[r2SCAN+rVV10] mono-Cl-terminated Si(100)-(2×1) (one Cl bonded to each dimer atom), etch step (*Ge)2(*SiCl)SiCl + Cl(g) → (*Ge)(*SiCl)SiCl2 + *Ge• (Cl• breaking the Si-Ge back bond, from the Si side; Ge in place of two of the site's Si neighbours), surface area of 1.18 nm² per cell (remark: the saddle covers only part of the step; the saddle may be that of another motion): Si-Cl separation at the saddle point (bond formed in the reaction) = 3.68 Å, r(Si-Ge) at the TS, bond broken = 2.40 Å, lower bound on the imaginary frequency of the transition state = 35 cm-1